Simulation summary

- amorphous GaZnO_x (Ga/Zn = 1/5), O atom (bonded to 4 Zn; 3.26 Å from the defect) at interstitial H (charge -1; as a hydroxyl; nearest metals Zn at 2.5 Å, Zn at 2.5 Å, Zn at 2.8 Å, Zn at 2.9 Å and Ga at 3.0 Å): HSE06 on r2SCAN geometries (remark: such values missed their lab check; a learned potential made the glass; metals trap two of the electrons, and in HSE06 such forms are almost never as stable as charge +1; includes a lasting rearrangement of the glass) ¹⁷O NMR quadrupolar coupling parameter C_Q 2.39 MHz
- ordered Hf$_{0.5}$Zr$_{0.5}$O$_2$ [#7], $\mathrm{Ta_{Hf}}$-$\mathrm{Ga_{Hf}}$ complex, chemically ordered alloy, most stable configuration at every charge state: DD-r2SCAN (remark: not checked against measurements) P$_{min}$ (q = 0), lowest principal value of the elastic dipole tensor P$_{ij}$ (P > 0 for expansion) -10.3 eV, intermediate eigenvalue of the elastic dipole tensor in charge state 0 (positive for lattice expansion) -9.1 eV, elastic dipole tensor, max. principal value (q = 0, > 0 for expansion) -0.4 eV
- NbSi$_2$ [#180], bound B–vacancy pair, with the vacancy on the Si site,, boron with 7 Si and 5 Nb in its coordination shell: r2SCAN meta-GGA (remark: rough, from a coarse k-mesh) V$_{rel}$ -5.7 Å³
- (10$\bar{1}$0) HfB$_2$ surface [#191], AlB$_2$-type, stepped cut, 16.3 Å slab, 4.69 × 4.69 Å cell with a 96° angle, one face, B 1.72 Å deeper than the outermost atom: r2SCAN meta-GGA (remark: r2SCAN probably overstates the clean faces' magnetism) q$_{Bader}$ -0.79 e, nearest-neighbor B-B distance 1.724 angstrom
- the gas-phase dissociation AsCl2(OiPr) → AsCl(OiPr) + Cl: ωB97M-V//ωB97X-D3(BJ) (remark: not checked against measurements) 0 K bond dissociation energy 3.41 eV
- α-cristobalite SiO$_2$(101) slab bearing 4.9 single silanols (≡Si-OH) per square nanometer of surface, band of the symmetric C-H stretch of CH3 bonded to Si (3 modes per cell) at the reacting site before the step O-SiMe3* + AlCl3 → O-AlCl2* + SiMe3Cl (earlier: SiMe3(NMe2) binds at O-H and loses NMe2 as HNMe2), 1.6 nm² per periodic cell: DFT (PBEsol) (remark: such values missed their lab check in r2SCAN+rVV10) intensity-weighted band center in the harmonic approximation 2945 cm⁻¹
- zinc-blende GaAs [F-43m], Mn on Ga's site, charge -1, spin 5/2, about Td symmetry, nucleus: Mn with 4 As at 2.51 Å, part of the defect and with the most spin: r2SCAN on HSE06 geometries spin density integrated over the atom's Voronoi cell 4.577 electrons
- amorphous 1:2:1 indium-gallium-zinc oxide, Ga atom (bonded to 4 O; 3.90 Å from the defect) at an O vacancy holding one H (charge +1; as H on metal; the missing O was bonded to 1 In and 2 Ga; nearest metals Ga at 1.8 Å, Ga at 2.2 Å, In at 3.3 Å, In at 3.4 Å and Ga at 3.5 Å): HSE06 on r2SCAN geometries (remark: such values missed their lab check; a learned potential made the glass) ⁷¹Ga quadrupolar coupling constant C_Q 16.5 MHz
- N_O centre near the interface of Al$_2$O$_3$-capped GaN(0001), 1.8 Å into amorphous Al$_2$O$_3$ from interface 2 (N face, (000$\bar{1}$), of GaN), site bonded to 3 Al: TASK (remark: one site in one model; one charge is only metastable; the glass itself may hold the carrier; includes a wider rearrangement of the stack; the same calculation in HSE06 missed its lab check) defect transition level (+3/+2) above E$_V$ of GaN -0.96 eV, defect transition level (+2/+1) above E$_V$ of GaN -0.05 eV, defect transition level (+2/0) above E$_V$ of GaN -0.15 eV
- Cu$_2$Al$_3$ [#164], $\mathrm{N_{i}}$, with one Cu atom displaced off-site: r2SCAN meta-GGA distance from the N defect atom to the nearest Cu site of the perfect lattice 1.43 angstrom
- interstitial C at the Σ5 (310)[001] symmetric tilt grain boundary in θ-CuAl2, with 1.1 solute atoms per square nanometre: PBEsol + Landauer transport (remark: the same calculation in r2SCAN missed its lab check on pure metals' clean boundaries; may include another fault beside the boundary; may not be converged) solute-induced increase in specific grain boundary resistance 0.224 fΩ m², specific resistance 0.672 fΩ m², mean electron reflectance 39.1 %, Landauer conductance per unit area 0.5827 ×10¹⁵ S/m²
- phosphorus outdiffusion at the palladium (111) surface, 1.7 P atoms/nm², from the most stable subsurface site within 2.15 Å of the surface to the most stable surface site: BEEF-vdW on rescaled rev-vdW-DF2 geometries (remark: not checked against measurements) overall energy barrier without zero-point correction 1.32 eV